First-principles data

ωB97M-V//ωB97X-D3(BJ) run on gas-phase dissociation MoCp(NH2)⁻ → MoCp⁻ + NH2 (remark: not checked against measurements) finished: dissociation energy at 0 K = 3.67 eV
ωB97M-V//ωB97X-D3(BJ) run on the gas-phase dissociation Cu(acac)(CO)⁺ → Cu(CO)⁺ + acac, acac: acetylacetonato (remark: not checked against measurements) finished: dissociation energy at 0 K = 3.06 eV
HSE06 run on missing O atom with H added, near the boundary of amorphous SiO2 on amorphous InGaZnO4, 0.3 Å deep in a-SiO2, measured from interface 1 (remark: one site in one model; the passivant doesn't stay bonded at the defect; its depth differs with its charge; this method missed its lab check) finished: transition level above valence band of amorphous InGaZnO4 (+3/+1) = 2.11 eV
r2SCAN+rVV10 run on free-standing (111) slab of monoclinic (P21/c) ZrO2 with 3 cation layers, uncovered surfaces (remark: the same calculation in HSE06 missed its lab check; the k-mesh can miss a band edge) finished: ionisation energy (from the bulk band edge, mean of both faces) = 7.22 eV
HSE06 ΔSCF on r2SCAN+rVV10 geometries run on clean α-Al2O3(0001) surface, Si atom (in Cl5Si2; bonded to 2 Cl and Si, and to 3 O of the surface) of reacted Si2Cl6 (split into Cl5Si2 (on Al and O) and Cl (on Al)), adsorbate coverage of 0.73 per nm² (remark: not checked against measurements; other products may be lower) finished: core-level Si 2p3/2 binding-energy shift (relative to Si bonded to 3 Cl and Si in gaseous Si2Cl6) = -1.32 eV
r2SCAN run on amorphous indium-gallium oxide (3:1 In:Ga), In atom (bonded to 6 O; 3.88 Å from the defect) at interstitial H (charge -1; as a hydroxyl; nearest metals In at 2.6 Å, In at 2.6 Å, In at 2.6 Å, In at 2.8 Å and In at 3.1 Å) (remark: such values missed their lab check, which had only other elements; a learned potential made the glass; it may ionize in a larger cell; metals trap two of the electrons, and in HSE06 such forms are almost never as stable as charge +1; includes a lasting rearrangement of the glass) finished: quadrupole coupling C_Q of ¹¹⁵In = -76 MHz, field-gradient asymmetry η = 0.84
PBE0-D3(BJ) run on gas-phase reaction ZrCp(OEt)3 → ZrCp(OEt)2 + OEt finished: Zr-O distance to the leaving ligand in the reactant = 1.937 Å, total Wiberg-Mayer bond order to the leaving ligand = 0.96, relaxed force constant of the bond that breaks = 321 N/m, Bader charge on the leaving ligand in the reactant = -0.65 e, electronic dissociation energy to unrelaxed fragments = 481 kJ/mol
ωB97M-V//ωB97X-D3(BJ) run on the gas-phase ion-pair formation e⁻ + Zn(OMe)2 → Zn(OMe)⁻ + OCH3⁺ (rearranged) + e⁻ (remark: not checked against measurements) finished: thermochemical threshold energy at 0 K = 8.96 eV